DFT results

## ZrSSe, ultrathin sheet, biaxial strain ε$_{∥}$ = +3%
rSCAN results
remark: doubtful
valence band maximum below the vacuum level: 6.42 eV

## Hf$_{2}$ZrS$_{4}$Se$_{2}$, ultrathin sheet, uniaxial ε = +0.8% along the shortest lattice translation
HSE06@PBE results
valence band maximum below the vacuum level: 6.57 eV

## MoW$_{3}$Se$_{8}$, ultrathin sheet, biaxial strain ε$_{∥}$ = +1%
DFT-PBE results
valence band maximum below the vacuum level: 5.20 eV

## CdGeI$_{6}$, ultrathin sheet
DFT-PBEsol results
valence band maximum below the vacuum level: 6.06 eV

## Sb$_{2}$Te$_{3}$, ultrathin sheet
PBE+D3(BJ) results
valence band maximum below the vacuum level: 4.77 eV

## WSSe, ultrathin sheet, biaxial strain ε$_{∥}$ = -2.4%
HSE06@PBE results
remark: doubtful
valence band maximum below the vacuum level: 5.89 eV

## GeSb$_{2}$Te$_{4}$, ultrathin sheet, biaxial strain ε$_{∥}$ = +2%
DFT-r2SCAN results
remark: doubtful
valence band maximum below the vacuum level: 4.82 eV

## HfSn$_{3}$S$_{8}$, ultrathin sheet, biaxial strain ε$_{∥}$ = -1%
HSE06@PBE results
valence band maximum below the vacuum level: 7.27 eV

## SnSe2, sheet, +2.4% uniaxial strain in its plane, at right angles to a shortest lattice vector, other dimensions held
HSE06@PBE results
valence band maximum below the vacuum level: 6.54 eV

## MoO$_{3}$, ultrathin sheet
revTPSS results
valence band maximum below the vacuum level: 8.53 eV

## Mo3WS8, sheet, +0.8% biaxial strain in its plane
DFT-PBE results
valence band maximum below the vacuum level: 5.82 eV

## In$_{2}$GaSe$_{3}$, ultrathin sheet, uniaxially strained by +1% along a shortest lattice vector, transverse dimensions unchanged
DFT-PBEsol results
valence band maximum below the vacuum level: 5.83 eV